{"compound": "IrSiSr", "space_group": "P4/nmm", "system": "(100) surface plane, 6.1 Å film", "method": "HSEsol", "electronic density of states near the Fermi level (within about 0.2 eV) [states/eV per atom]": 0.271}